crystal & space group & case & theory & remark & E_surf [J/m2] \\
\hline
alpha-lithium oxide & - & (311) surface, thickness t = 13.8 Å & r²SCAN & - & 1.66 \\
NiCd₃ & Pm-3m & (111) surface, thickness t = 9.5 Å & GGA-PBEsol & - & 0.73 \\
Pd₃Ag₄ & Immm & (100) surface, thickness t = 5.6 Å & PET-OMat-S (machine-learned potential) & - & 1.17 \\
Pb2CdS3 & Immm & (100) surface, 4.0 Å film & WC & doubtful: it includes the strain energy of another functional's geometry & 0.36 \\
AlZrTaO₆ & P4₂nm & (100) surface, thickness t = 9.3 Å & GGA-PBEsol & - & 1.25 \\
ruthenium monoboride & Immm & (010) surface, thickness t = 12.3 Å & HSE & doubtful: it includes the strain energy of another functional's geometry & 3.42 \\
InAl₂ & P-3m1 & (11-20) surface, thickness t = 7.5 Å & PET-OMAD-S (machine-learned potential) & - & 0.63 \\
Mg8Ag6Sn & R-3 & (0001) surface, 11.2 Å film & GGA-PBEsol & - & 0.82 \\
CaMgCu & P-62m & (10-10) surface, 19.5 Å film & vdW-DF3-opt1 & doubtful: it includes the strain energy of another functional's geometry & 0.88 \\
TiTa₂W₄ & C2/m & (001) surface, thickness t = 7.1 Å & optPBE-vdW & doubtful: it includes the strain energy of another functional's geometry & 3.48 \\
La3BiSe2 & P-3m1 & (10-10) surface, 7.6 Å film & SevenNet-l3i5 (machine-learned potential) & - & 0.79 \\
Hf₂ZrNi & Pnma & (001) surface, thickness t = 8.6 Å & r²SCAN & - & 2.06 \\
AgBiSF2 & Cmcm & (100) surface, 5.7 Å film & PET-MAD-S 1.6 (machine-learned potential) & - & 0.44 \\
Sc5Ag4Al & P4/mmm & (110) surface, 9.6 Å film & HSE12 & doubtful: it includes the strain energy of another functional's geometry & 1.31 \\
NiAuSn4 & P4/mmm & (101) surface, 11.2 Å film & r²SCAN & - & 0.46 \\
AuGa₂ & Fm-3m & (111) surface, thickness t = 7.0 Å & r²SCAN & - & 0.73 \\
RuFeIr4 & Pmmm & (110) surface, 6.5 Å film & HSE & doubtful: it includes the strain energy of another functional's geometry & 2.41 \\
ScTlGeBr₆ & P312 & (11-20) surface, thickness t = 14.0 Å & TM & doubtful: it includes the strain energy of another functional's geometry & 0.19 \\
D022 niobium trialuminide & - & (100) surface, thickness t = 9.6 Å & vdW-DF-cx & doubtful: it includes the strain energy of another functional's geometry & 2.37 \\
Zn₃S₂Se & P3m1 & (11-20) surface, thickness t = 7.7 Å & PBEsol+D3(BJ) & doubtful: it includes the strain energy of another functional's geometry & 0.72 \\
Hf₂Ta₃ & C2/m & (001) surface, thickness t = 11.6 Å & HSE & doubtful: it includes the strain energy of another functional's geometry & 2.25 \\
HfMoSb₄ & Cm & (010) surface, thickness t = 7.2 Å & r2SCAN+SOC & doubtful: it includes the strain energy of another functional's geometry & 1.22 \\
SrCuNiP₂ & I-4m2 & (100) surface, thickness t = 6.0 Å & HSEsol & doubtful: it includes the strain energy of another functional's geometry & 1.23 \\
Au3O4 & P21/c & (001) surface, 8.1 Å film & HSEsol & doubtful: it includes the strain energy of another functional's geometry & 1.42 \\